Calculated properties

Li6NBr3 (P-3m1, no. 164); HSE06 hybrid DFT; formation energy from the elements -1.2 eV atom⁻¹
Ru4Al3Sn (Im-3m, no. 229); SCAN (remark: doubtful: it includes the strain energy of another functional's geometry); formation energy from the elements -0.6 eV atom⁻¹
IrPtGeSi (Pmn2_1, no. 31); r2SCAN meta-GGA; formation energy from the elements -0.6 eV atom⁻¹
NaInS2 (R3m); r2SCAN meta-GGA; formation energy from the elements -1.1 eV atom⁻¹
Lu3InS6 (R3); DFT (PBEsol); formation energy from the elements -1.7 eV atom⁻¹
SbAl2B2As5 (R3m, no. 160); HSE06 hybrid DFT; formation energy from the elements 0.1 eV atom⁻¹
Au2HgGeS2Te2 (C2, no. 5); HSE06 hybrid DFT; formation energy from the elements -0.2 eV atom⁻¹
TiMo2SiC4 (P3m1, no. 156); HSE06 hybrid DFT; formation energy from the elements 0.2 eV atom⁻¹